[DFT-PBEsol] orthorhombic HfZrN [#65], -0.8% isotropic strain within the (100) plane: mean atomic volume = 15.2 A^3/atom
[DFT-PBEsol] orthorhombic MgCd2Zn2Te5 [#44], +1% isotropic strain within the (001) plane: mean atomic volume = 31.7 A^3/atom
[DFT (LDA)] orthorhombic PtNiGeSi [#31], uniaxially strained by -1.5% along [010]: mean atomic volume = 13.8 A^3/atom
[r²SCAN+rVV10] monoclinic In3B4P7 [#8], under 2 GPa pressure: mean atomic volume = 19.4 A^3/atom
[PET-OMat-S (machine-learned potential)] tetragonal CoPd3Ni2Si3 [#119], under 6 GPa pressure: mean atomic volume = 14.0 A^3/atom
[DFT-PBEsol] trigonal TiMo4Cr3N8 [#156], under 8 GPa pressure: mean atomic volume = 8.9 A^3/atom
[GFN1-xTB (tight binding)] trigonal W2SSe3 [#156]: mean atomic volume = 18.3 A^3/atom
[LDA+U] O3-NiO2: mean atomic volume = 9.9 A^3/atom